Computed values

When Rb$_2$ZrCl$_4$Br$_2$ (I4/m) is calculated with MACE-MPA-0 (machine-learned potential), the G$_H$ is 1.65 GPa, the Hill Young's modulus E$_H$ is 4.33 GPa, the elastic stiffness constant C$_{11}$ is 7.42 GPa, the elastic stiffness constant C$_{12}$ is 1.77 GPa, the elastic stiffness constant C$_{13}$ is 1.87 GPa and the elastic stiffness constant C$_{33}$ is 8.72 GPa. When Al$_5$N$_2$AsSb$_2$ (Imm2) is calculated with SevenNet-0 (machine-learned potential), the G$_H$ is 19.35 GPa, the Hill Young's modulus E$_H$ is 53.32 GPa, the Γ-point frequency of the computational cell's topmost phonon branch is 546.8 cm-1, the polycrystalline Poisson's ratio ν (Hill average) is 0.378, the longitudinal acoustic velocity (polycrystalline average) is 4.712 km s⁻¹ and the polycrystalline shear wave velocity is 2.087 km s⁻¹. We ran PET-MAD-S 1.6 (machine-learned potential) on Ge$_3$Si$_4$C$_3$ (Cm) and found that its G$_H$ is 90.83 GPa, its Hill Young's modulus E$_H$ is 221.9 GPa, its Γ-point frequency of the computational cell's topmost phonon branch is 774.6 cm-1, its polycrystalline Poisson's ratio ν (Hill average) is 0.221, its Vickers hardness H$_V$ from an empirical formula is 13.72 GPa and its longitudinal acoustic velocity (polycrystalline average) is 7.696 km s⁻¹. We ran PET-MAD-S 1.6 (machine-learned potential) on V$_6$Mo (C2/m) and found that its G$_H$ is 38.29 GPa, its Hill Young's modulus E$_H$ is 105.5 GPa, its polycrystalline Poisson's ratio ν (Hill average) is 0.378, its longitudinal acoustic velocity (polycrystalline average) is 5.321 km s⁻¹, its polycrystalline shear wave velocity is 2.356 km s⁻¹ and its Debye characteristic temperature from elastic data is 329.9 K. When Ti$_2$TaAl$_3$ (Cmmm) is calculated with PET-OMAD-S (machine-learned potential), the G$_H$ is 70.67 GPa, the Hill Young's modulus E$_H$ is 177.0 GPa, the polycrystalline Poisson's ratio ν (Hill average) is 0.252, the longitudinal acoustic velocity (polycrystalline average) is 5.854 km s⁻¹, the polycrystalline shear wave velocity is 3.369 km s⁻¹ and the Debye characteristic temperature from elastic data is 443.0 K. We ran MACE-MPA-0 (machine-learned potential) on Mg$_2$Ag$_3$PdAl$_4$ (P1) (remark: doubtful) and found that its G$_H$ is 25.77 GPa, its Hill Young's modulus E$_H$ is 69.04 GPa, its Γ-point frequency of the computational cell's topmost phonon branch is 320.9 cm-1, its mixing energy relative to MgAg$_2$Al$_2$ and MgPd$_2$Al$_2$ in the C2/m structure is -2.597 meV atom⁻¹, its polycrystalline Poisson's ratio ν (Hill average) is 0.340 and its longitudinal acoustic velocity (polycrystalline average) is 4.363 km s⁻¹. We ran PET-MAD-S 1.6 (machine-learned potential) on ZrTa$_7$C$_4$ (P3m1) and found that its G$_H$ is 118.2 GPa, its Hill Young's modulus E$_H$ is 303.2 GPa, its Γ-point frequency of the computational cell's topmost phonon branch is 686.6 cm-1, its mixing energy relative to Zr$_2$C and Ta$_2$C in the P-3m1 structure is 16.57 meV atom⁻¹, its polycrystalline Poisson's ratio ν (Hill average) is 0.283 and its longitudinal acoustic velocity (polycrystalline average) is 5.325 km s⁻¹. When Ba3Cu2Si4 (C2/m) is calculated with PET-OMat-S (machine-learned potential), the G$_H$ is 31.02 GPa, the Hill Young's modulus E$_H$ is 77.07 GPa, the polycrystalline Poisson's ratio ν (Hill average) is 0.242, the longitudinal acoustic velocity (polycrystalline average) is 4.394 km s⁻¹, the polycrystalline shear wave velocity is 2.563 km s⁻¹ and the Debye characteristic temperature from elastic data is 287.7 K. We ran PET-OMAD-S (machine-learned potential) on Y$_3$CuAg$_2$ (P4/mmm) and found that its G$_H$ is 29.30 GPa, its Hill Young's modulus E$_H$ is 77.09 GPa, its elastic stiffness constant C$_{11}$ is 98.54 GPa, its elastic stiffness constant C$_{12}$ is 53.35 GPa, its elastic stiffness constant C$_{13}$ is 55.97 GPa and its elastic stiffness constant C$_{33}$ is 98.77 GPa. When SrCaNCl (R3m) is calculated with PET-OMAD-S (machine-learned potential), the G$_H$ is 35.17 GPa, the Hill Young's modulus E$_H$ is 87.03 GPa, the elastic stiffness constant C$_{11}$ is 108.2 GPa, the elastic stiffness constant C$_{12}$ is 31.51 GPa, the elastic stiffness constant C$_{13}$ is 30.47 GPa and the elastic stiffness constant C$_{33}$ is 96.51 GPa. We ran PET-OMat-S (machine-learned potential) on RuPd8 (I4/mmm) and found that its G$_H$ is 53.95 GPa, its Hill Young's modulus E$_H$ is 144.6 GPa, its elastic stiffness constant C$_{11}$ is 246.7 GPa, its elastic stiffness constant C$_{12}$ is 84.15 GPa, its elastic stiffness constant C$_{13}$ is 126.8 GPa and its elastic stiffness constant C$_{33}$ is 186.9 GPa. We ran EAM (force field) on FeCo$_4$Ni$_4$ (I4/mmm) and found that its G$_H$ is 68.14 GPa, its Hill Young's modulus E$_H$ is 180.6 GPa, its elastic stiffness constant C$_{11}$ is 296.6 GPa, its elastic stiffness constant C$_{12}$ is 70.03 GPa, its elastic stiffness constant C$_{13}$ is 149.2 GPa and its elastic stiffness constant C$_{33}$ is 216.4 GPa. When Ni$_4$ZnAl$_3$ (P4/mmm) is calculated with SevenNet-0 (machine-learned potential), the G$_H$ is 31.38 GPa, the Hill Young's modulus E$_H$ is 88.24 GPa, the elastic stiffness constant C$_{11}$ is 177.9 GPa, the elastic stiffness constant C$_{12}$ is 153.7 GPa, the elastic stiffness constant C$_{13}$ is 149.4 GPa and the elastic stiffness constant C$_{33}$ is 159.4 GPa. We ran PET-OMat-S (machine-learned potential) on La3NiIr2Zn3 (P-62m) and found that its G$_H$ is 28.30 GPa, its Hill Young's modulus E$_H$ is 76.39 GPa, its elastic stiffness constant C$_{11}$ is 107.4 GPa, its elastic stiffness constant C$_{12}$ is 62.15 GPa, its elastic stiffness constant C$_{13}$ is 74.45 GPa and its elastic stiffness constant C$_{33}$ is 138.9 GPa. We ran rVV10 on In$_2$S$_2$Se (R-3m) and found that its G$_H$ is 22.22 GPa, its Hill Young's modulus E$_H$ is 56.61 GPa, its elastic stiffness constant C$_{11}$ is 105.7 GPa, its elastic stiffness constant C$_{12}$ is 38.62 GPa, its elastic stiffness constant C$_{13}$ is 21.59 GPa and its elastic stiffness constant C$_{33}$ is 43.67 GPa. When Cr$_3$Ni$_{12}$Zn (P4/mmm) is calculated with MACE-MPA-0 (machine-learned potential), the G$_H$ is 104.2 GPa, the Hill Young's modulus E$_H$ is 264.8 GPa, the elastic stiffness constant C$_{11}$ is 289.4 GPa, the elastic stiffness constant C$_{12}$ is 144.0 GPa, the elastic stiffness constant C$_{13}$ is 144.7 GPa and the elastic stiffness constant C$_{33}$ is 290.9 GPa.